Computed values

## WAs2 (C2/m), neutral As antisite on the W site (As_W), 36-atom supercell
PBEsol results
N(E) within ~0.4 eV of E_F: 0.384 states/eV per atom

## Rb2K2Zn2SiGe (Amm2)
vdW-DF2 results
θ_D from the mean sound velocity: 153.9 K